{"compound": "amorphous Si0.9Sc0.1O1.95 on Si", "method": "dielectric-dependent PBE0", "remark": "a learned potential made the glass; this method failed its lab check", "computed electronic band gap of the insulating layer [eV]": 9.126}
{"compound": "H as an interstitial at the interface of NiGe(001) on Ge(001)", "system": "1.03×10¹⁴ per cm²", "method": "HSE06", "remark": "the Fermi level reaches a band edge; a coarse k-mesh; an idealized interface; the same calculation in r2SCAN failed its lab check", "change in n-type Schottky barrier height (doped − undoped) [eV]": -0.01}
{"compound": "InAlAs (In fraction 0.6875)/InGaAs (In fraction 0.9375) interface (substrate: InP(001))", "method": "HSE06 with spin–orbit coupling", "band offset CBM(In0.9375Ga0.0625As) − CBM(In0.6875Al0.3125As) [eV]": -0.433, "band offset VBM(In0.6875Al0.3125As) − VBM(In0.9375Ga0.0625As) [eV]": -0.225, "computed bandgap of In0.6875Al0.3125As [eV]": 1.003, "computed bandgap of In0.9375Ga0.0625As [eV]": 0.346}
{"compound": "Cu(111)–Pt2Si(112) interface", "method": "r2SCAN+rVV10", "reversible work per unit area to separate the interface into two free surfaces [J/m²]": 3.08, "adhesion energy W_ad (capped at twice the metal's surface energy) [J/m²]": 3.08, "Young–Dupré contact angle [deg]": 48, "interface spacing [Å]": 2.09}
{"compound": "TbAs(100) [Fm-3m]/Ba3As2O8(0001) [R-3m]", "method": "r2SCAN+rVV10", "shortest distance across the interface [Å]": 2.28, "dipole-induced potential shift at the interface [eV]": 2.61}
{"compound": "LaGa0.5Sc0.5O3/YScO3 interface (substrate: YScO3(001))", "method": "a dielectric-dependent hybrid with spin–orbit coupling", "remark": "this method failed a lab check: barrier for electrons", "band offset CBM(YScO3) − CBM(LaGa0.5Sc0.5O3) [eV]": 0.063}
{"compound": "HfTe5(010) [Cmcm] on GdTaO4(010) [P2/c]", "method": "r2SCAN+rVV10 with HSE06 band edges", "remark": "this method failed a lab check: a barrier's change between two metals on one substrate; 4f levels left out", "E_c − E_F at the interface [eV]": 2.07, "E_F − E_v at the interface [eV]": 3.53}
{"compound": "crystalline Pd3Mo on amorphous Al2O3 with 2 O/nm² between them", "method": "r²SCAN", "remark": "a learned potential made the glass", "work function of the separated electrode [eV]": 5.492, "rigid work of separation [J/m²]": 1.942}